Computed values

fluorinated monoclinic HfO2(-111) with a surface F density of 18.3 × 10¹⁴ cm⁻², intact adsorbed W(CO)6, coverage 0.76 per nm² by r2SCAN on r2SCAN+rVV10 geometries (remark: the surface is metastable, as it has a lower form; a bond of the surface opens) → shift of the vacuum level by the adsorbate (relative to the adsorbate-free surface) -0.55 eV
hydroxylated m-ZrO2(-111) slab with 4.5 bridge-bonded OH per nm² of surface, adsorbed product of the step O-H* + (O)2Zr(NMe2)2* → (O)3Zr(NMe2)* + HNMe2 (earlier: Zr(NMe2)4 binds at O-H and loses NMe2 as HNMe2, then the grafted group loses NMe2 as HNMe2 to another O-H), coverage 0.75 per nm² by r2SCAN on r2SCAN+rVV10 geometries (remark: the product may have lower forms) → shift of the vacuum level by the adsorbate (relative to the adsorbate-free surface) 0.19 eV
α-cristobalite SiO2(101) with 4.9 single silanols per nm², adsorbed product of the step O-ZnCl* + H → O-Zn* + HCl (earlier: ZnCl2 binds at O-H and loses Cl as HCl), coverage 0.61 per nm² by r2SCAN on r2SCAN+rVV10 geometries (remark: the product may have lower forms) → shift of the vacuum level by the adsorbate (relative to the adsorbate-free surface) -0.44 eV